Task: estimate the DFT-r2SCAN result for Eu1 I3 O9 [P21/c].
Answer: Hill-averaged shear modulus GH 24.71 GPa, E_VRH 60.73 GPa, largest local spin magnetic moment μ_spin 6.045 Bohr magnetons, VRH Poisson's ratio 0.229, polycrystalline longitudinal elastic wave velocity vl 3.511 km s⁻¹ and speed of sound (shear waves, polycrystal) 2.082 km s⁻¹

Task: estimate the MACE-MPA-0 (machine-learned potential) result for Bi2 Hf4 In1 Zr2 [Amm2].
Answer: Hill-averaged shear modulus GH 38.65 GPa, E_VRH 103.2 GPa, VRH Poisson's ratio 0.335, polycrystalline longitudinal elastic wave velocity vl 3.685 km s⁻¹, speed of sound (shear waves, polycrystal) 1.837 km s⁻¹ and θD from the mean sound velocity 215.7 K

Q: What does PET-MAD-S 1.6 (machine-learned potential) give for As2 Bi3 La6 Sb1 [C2/m]?
A: The Hill-averaged shear modulus GH is 29.88 GPa, the E_VRH is 73.99 GPa, the VRH Poisson's ratio is 0.238, the polycrystalline longitudinal elastic wave velocity vl is 3.504 km s⁻¹, the speed of sound (shear waves, polycrystal) is 2.054 km s⁻¹ and the θD from the mean sound velocity is 209.6 K.

Q: What does r2SCAN+D3(BJ) give for CdI2-type silicon(IV) sulfide?
A: The Hill-averaged shear modulus GH is 33.81 GPa, the E_VRH is 81.99 GPa, the elastic stiffness constant C11 is 217.1 GPa, the elastic stiffness constant C12 is 45.68 GPa and the elastic stiffness constant C13 is 6.67 GPa.

Q: What does DFT-PBEsol give for In1 K1 S1 [Cmcm]?
A: The Hill-averaged shear modulus GH is 14.50 GPa, the E_VRH is 37.57 GPa, the VRH Poisson's ratio is 0.296, the polycrystalline longitudinal elastic wave velocity vl is 3.692 km s⁻¹, the speed of sound (shear waves, polycrystal) is 1.988 km s⁻¹ and the θD from the mean sound velocity is 217.4 K.

Q: What does PET-OMAD-S (machine-learned potential) give for Al1 Bi3 Mo4 N12 [C2]?
A: The Hill-averaged shear modulus GH is 47.80 GPa, the E_VRH is 122.0 GPa, the VRH Poisson's ratio is 0.276, the polycrystalline longitudinal elastic wave velocity vl is 4.678 km s⁻¹, the speed of sound (shear waves, polycrystal) is 2.602 km s⁻¹ and the θD from the mean sound velocity is 356.4 K.

Q: What does MACE-MPA-0 (machine-learned potential) give for SrTiNiAs2 [C2]?
A: The Hill-averaged shear modulus GH is 19.04 GPa, the E_VRH is 51.22 GPa, the maximum phonon frequency at Γ (simulation cell) is 285.0 cm⁻¹, the energy difference ΔE with respect to the I-4m2 ordered configuration is 87.41 meV atom⁻¹, the VRH Poisson's ratio is 0.345 and the polycrystalline longitudinal elastic wave velocity vl is 3.803 km s⁻¹.

Q: What does MACE-MPA-0 (machine-learned potential) give for ordered Ga0.6Al0.4P0.2Sb0.8 [R3m]?
A: The Hill-averaged shear modulus GH is 26.68 GPa, the E_VRH is 68.79 GPa, the elastic stiffness constant C11 is 94.52 GPa, the elastic stiffness constant C12 is 36.96 GPa, the elastic stiffness constant C13 is 30.19 GPa and the elastic stiffness constant C33 is 106.0 GPa.

Task: estimate the MACE-MPA-0 (machine-learned potential) result for Co1 Fe1 Mn1 Ni5 [Amm2].
Answer: Hill-averaged shear modulus GH 98.19 GPa, E_VRH 251.6 GPa, VRH Poisson's ratio 0.281, polycrystalline longitudinal elastic wave velocity vl 6.161 km s⁻¹, speed of sound (shear waves, polycrystal) 3.398 km s⁻¹ and θD from the mean sound velocity 502.3 K

Task: estimate the MACE-MPA-0 (machine-learned potential) result for Al1 Cu3 O6 Sc1 [R3m].
Answer: Hill-averaged shear modulus GH 26.65 GPa, E_VRH 75.70 GPa, elastic stiffness constant C11 200.2 GPa, elastic stiffness constant C12 137.9 GPa, elastic stiffness constant C13 135.1 GPa and elastic stiffness constant C33 209.1 GPa

Q: What does DFT-r2SCAN give for Al5 As2 Ga1 N1 P3 [Pm]?
A: The Hill-averaged shear modulus GH is 52.75 GPa, the E_VRH is 132.8 GPa, the VRH Poisson's ratio is 0.259, the empirically estimated Vickers hardness is 7.965 GPa and the polycrystalline longitudinal elastic wave velocity vl is 6.993 km s⁻¹.

Task: estimate the DFT-r2SCAN result for LaAu4Pb3 [P4/mmm].
Answer: Hill-averaged shear modulus GH 13.54 GPa, E_VRH 37.93 GPa, elastic stiffness constant C11 128.8 GPa, elastic stiffness constant C12 44.89 GPa, elastic stiffness constant C13 34.09 GPa and elastic stiffness constant C33 95.00 GPa

Task: estimate the SevenNet-l3i5 (machine-learned potential) result for C3 La2 Mo2 [C2/m].
Answer: Hill-averaged shear modulus GH 30.03 GPa, E_VRH 82.43 GPa, VRH Poisson's ratio 0.372, polycrystalline longitudinal elastic wave velocity vl 4.621 km s⁻¹, speed of sound (shear waves, polycrystal) 2.084 km s⁻¹ and θD from the mean sound velocity 270.3 K

Q: What does PET-OMat-S (machine-learned potential) give for As2 Ce1 Co1 [P4/nmm]?
A: The Hill-averaged shear modulus GH is 53.66 GPa, the E_VRH is 133.2 GPa, the elastic stiffness constant C11 is 159.4 GPa, the elastic stiffness constant C12 is 43.15 GPa, the elastic stiffness constant C13 is 64.34 GPa and the elastic stiffness constant C33 is 113.3 GPa.

Task: estimate the SevenNet-0 (machine-learned potential) result for LuV2O6 [C2/m] (remark: doubtful: it relaxed to a cell whose proportions differ from the given one's by over 8%).
Answer: Hill-averaged shear modulus GH 30.82 GPa, E_VRH 84.19 GPa, VRH Poisson's ratio 0.366, polycrystalline longitudinal elastic wave velocity vl 5.645 km s⁻¹, speed of sound (shear waves, polycrystal) 2.597 km s⁻¹ and θD from the mean sound velocity 352.8 K

Task: estimate the SevenNet-0 (machine-learned potential) result for Cd1 F6 Ir1 [R-3].
Answer: Hill-averaged shear modulus GH 12.18 GPa, E_VRH 29.31 GPa, elastic stiffness constant C11 26.72 GPa, elastic stiffness constant C12 2.12 GPa, elastic stiffness constant C13 16.13 GPa and elastic stiffness constant C33 44.78 GPa

Q: What does DFT-r2SCAN give for Cd1 Cl1 O2 Sb1 [C2/m] (remark: doubtful: the cell is unstable against strain in DFT)?
A: The Hill-averaged shear modulus GH is 24.53 GPa, the E_VRH is 59.80 GPa, the VRH Poisson's ratio is 0.219, the polycrystalline longitudinal elastic wave velocity vl is 3.474 km s⁻¹, the speed of sound (shear waves, polycrystal) is 2.084 km s⁻¹ and the θD from the mean sound velocity is 263.2 K.

Q: What does PET-MAD-S 1.6 (machine-learned potential) give for Hf4InGa [Cmmm]?
A: The Hill-averaged shear modulus GH is 40.90 GPa, the E_VRH is 109.2 GPa, the VRH Poisson's ratio is 0.335, the polycrystalline longitudinal elastic wave velocity vl is 3.713 km s⁻¹, the speed of sound (shear waves, polycrystal) is 1.848 km s⁻¹ and the θD from the mean sound velocity is 224.6 K.

Task: estimate the EAM (force field) result for Co6 Fe3 Ni2 Pd4 [P1].
Answer: Hill-averaged shear modulus GH 50.65 GPa, E_VRH 137.4 GPa, E − E(Cm order, 67% unlike pairs) -0.146 meV atom⁻¹, VRH Poisson's ratio 0.357, polycrystalline longitudinal elastic wave velocity vl 4.886 km s⁻¹ and speed of sound (shear waves, polycrystal) 2.305 km s⁻¹

Task: estimate the PET-OMAD-S (machine-learned potential) result for In4 Ir1 Pt3 Sr2 [P-4m2] (constrained to the Sr2IrPt3Al4 lattice).
Answer: Hill-averaged shear modulus GH 16.77 GPa, E_VRH 48.82 GPa, elastic stiffness constant C11 200.1 GPa, elastic stiffness constant C12 170.7 GPa, elastic stiffness constant C13 212.5 GPa and elastic stiffness constant C33 267.1 GPa

Task: estimate the vdW-DF-cx result for BiScOS2 [P4/nmm].
Answer: Hill-averaged shear modulus GH 34.89 GPa, E_VRH 91.41 GPa, elastic stiffness constant C11 148.4 GPa, elastic stiffness constant C12 68.84 GPa, elastic stiffness constant C13 45.66 GPa and elastic stiffness constant C33 115.8 GPa

Q: What does PET-OMat-S (machine-learned potential) give for Nb3 Pt4 Si4 W1 [Pm]?
A: The Hill-averaged shear modulus GH is 83.11 GPa, the E_VRH is 221.2 GPa, the VRH Poisson's ratio is 0.331, the polycrystalline longitudinal elastic wave velocity vl is 5.169 km s⁻¹, the speed of sound (shear waves, polycrystal) is 2.598 km s⁻¹ and the θD from the mean sound velocity is 349.9 K.

Q: What does PET-OMat-S (machine-learned potential) give for Ba2 Bi2 Mg1 [Cmc21]?
A: The Hill-averaged shear modulus GH is 13.49 GPa, the E_VRH is 34.26 GPa, the VRH Poisson's ratio is 0.270, the polycrystalline longitudinal elastic wave velocity vl is 2.729 km s⁻¹, the speed of sound (shear waves, polycrystal) is 1.533 km s⁻¹ and the θD from the mean sound velocity is 146.7 K.

Task: estimate the MACE-MPA-0 (machine-learned potential) result for ordered Hf1.5Zr0.5NTe [P3m1].
Answer: Hill-averaged shear modulus GH 74.26 GPa, E_VRH 193.1 GPa, elastic stiffness constant C11 226.3 GPa, elastic stiffness constant C12 102.1 GPa, elastic stiffness constant C13 131.1 GPa and elastic stiffness constant C33 293.1 GPa

Task: estimate the EAM (force field) result for Co2 Ni1 Ta1 [P4/mmm].
Answer: Hill-averaged shear modulus GH 83.13 GPa, E_VRH 221.6 GPa, elastic stiffness constant C11 287.3 GPa, elastic stiffness constant C12 183.1 GPa, elastic stiffness constant C13 187.9 GPa and elastic stiffness constant C33 292.1 GPa

Task: estimate the SevenNet-0 (machine-learned potential) result for C7 Si4 Zr3 [R3m].
Answer: Hill-averaged shear modulus GH 59.03 GPa, E_VRH 160.2 GPa, elastic stiffness constant C11 299.5 GPa, elastic stiffness constant C12 134.7 GPa, elastic stiffness constant C13 118.8 GPa and elastic stiffness constant C33 343.8 GPa

Task: estimate the PET-OMat-S (machine-learned potential) result for ordered InP0.375Sb0.625 [Cm] (ordered, space group Cm, 54% unlike pairs).
Answer: Hill-averaged shear modulus GH 22.48 GPa, E_VRH 57.46 GPa, VRH Poisson's ratio 0.278, empirically estimated Vickers hardness 3.395 GPa, polycrystalline longitudinal elastic wave velocity vl 3.755 km s⁻¹ and speed of sound (shear waves, polycrystal) 2.082 km s⁻¹

Q: What does EAM (force field) give for Co3 Pd5 Pt2 [P4/mmm]?
A: The Hill-averaged shear modulus GH is 66.63 GPa, the E_VRH is 182.0 GPa, the elastic stiffness constant C11 is 336.4 GPa, the elastic stiffness constant C12 is 152.9 GPa, the elastic stiffness constant C13 is 198.9 GPa and the elastic stiffness constant C33 is 264.8 GPa.

Task: estimate the PBEsol+D3(BJ)+U result for HgZnSeTe [Pmm2].
Answer: Hill-averaged shear modulus GH 17.69 GPa, E_VRH 48.05 GPa, VRH Poisson's ratio 0.358, polycrystalline longitudinal elastic wave velocity vl 3.306 km s⁻¹, speed of sound (shear waves, polycrystal) 1.556 km s⁻¹ and θD from the mean sound velocity 174.1 K

Task: estimate the SevenNet-l3i5 (machine-learned potential) result for Ga3 O2 Y6 [I4/mmm].
Answer: Hill-averaged shear modulus GH 24.89 GPa, E_VRH 67.23 GPa, elastic stiffness constant C11 146.5 GPa, elastic stiffness constant C12 79.16 GPa, elastic stiffness constant C13 44.68 GPa and elastic stiffness constant C33 85.78 GPa

Task: estimate the MACE-MPA-0 (machine-learned potential) result for Ge1 Ir2 P1 Y1 [I4mm].
Answer: Hill-averaged shear modulus GH 65.51 GPa, E_VRH 173.6 GPa, elastic stiffness constant C11 293.7 GPa, elastic stiffness constant C12 107.5 GPa, elastic stiffness constant C13 111.5 GPa and elastic stiffness constant C33 243.8 GPa

Task: estimate the MACE-MPA-0 (machine-learned potential) result for Bi1 In2 Se1 [R-3m].
Answer: Hill-averaged shear modulus GH 10.11 GPa, E_VRH 27.89 GPa, elastic stiffness constant C11 52.95 GPa, elastic stiffness constant C12 32.18 GPa, elastic stiffness constant C13 34.52 GPa and elastic stiffness constant C33 40.94 GPa